First-principles data

[r2SCAN meta-GGA] CaF2 (space group Fm-3m), interstitial W: distance from the W atom to its nearest neighbour, F (charge +4) = 2.06 Å, distance from the W atom to its nearest neighbour, F (charge +3) = 2.13 Å, distance from the W atom to its nearest neighbour, F (charge +2) = 2.20 Å, distance from the W atom to its nearest neighbour, F (charge +1) = 2.22 Å, distance from the W atom to its nearest neighbour, F (charge 0) = 2.24 Å
[HSE06 hybrid DFT] interstitial H in amorphous InGaZnO4 of low density (5.53 g/cm³), mean over sites (remark: a learned potential made the glass; probably too shallow; leaves out levels buried in the valence band, so may be too shallow): filled Kohn-Sham level of H relative to the conduction band minimum (charge -1) = -2.06 eV